DFT results

We ran DFT (PBE) on DyAu6In in Pmm2 (no spin) and found that its mass density is 15.53 g/cm^3 and its total DOS at the Fermi energy is 0.35 per eV per atom.